First-principles data

* orthorhombic Mg₅O₄Te (Cmcm, orthorhombic): r2SCAN incompressibility 40 GPa
* tetragonal Fe₄B(111) slab (P4̄2₁c, tetragonal): r2SCAN surface energy γ 2.4 J m⁻²
* orthorhombic MgRhSi(101) slab (Pnma, orthorhombic): RPBE ΔE_H (RPBE) -0.40 eV
* cubic LiScCuAl(221) slab (F4̄3m, cubic): r2SCAN surface energy γ 1.4 J m⁻²
* monoclinic Nb₄C₅ (Pm, monoclinic): r2SCAN calculated band gap 0.0 eV
* monoclinic CsIn₂Te₄ (C2/m, monoclinic): r²SCAN+rVV10, with faces that a learned potential relaxed and DFT didn't formation energy of a 5 nm nanoparticle from MLIP-relaxed slabs (no DFT relaxation) -0.489 eV/atom
* Y4Cd3F18 (I-43m): HSE06 calculated direct gap Eg^dir 6.81 eV
* Th3PaC4 (R-3m), (01-18) surface: r²SCAN+rVV10 surface energy γ 1.2 J m⁻²
* Na2HI (P4/nmm): HSE06 calculated direct gap Eg^dir 5.12 eV, calculated band gap including spin-orbit coupling 4.89 eV
* trigonal Pb₈Tb₁₈ZnI₁₈ (P3̄m1, trigonal): r²SCAN+rVV10 (remark: 4f moments left out) total magnetic moment per atom 0.0 μB per atom
* tetragonal InSn₂Bi (I4̄2d, tetragonal): r²SCAN+rVV10 average volume per atom 37 Å³/atom
* La2ThO5 (R-3m): r2SCAN incompressibility 140 GPa
* tetragonal BaLaSb (I4/mmm, tetragonal): r²SCAN+rVV10 specific surface energy of the easiest face in its most favourable termination 0.37 J m⁻², Φ (lowest-energy face, lowest-energy termination) 1.98 eV
* cubic RaBa₃O₄(210) slab (Pm3̄m, cubic): r2SCAN surface energy γ 0.6 J m⁻²
* tetragonal LiTcP (P4/nmm, tetragonal): r2SCAN formation enthalpy -0.6 eV/atom
* rhombohedral Mg₉Zn₂As₄Te₅ (R3̄m, rhombohedral): r²SCAN+rVV10 total magnetic moment per atom 0.0 μB per atom